First-principles data

| crystal | symmetry | method | calculated Eg (incl. any SOC shift) − STH level depth [eV] |
|---|---|---|---|
| Al2SnO5 | No. 63 | derived from HSE06, and from the study of self-trapping (r2SCAN+rVV10, with the carrier's self-interaction removed), with any spin-orbit correction | 2.46 |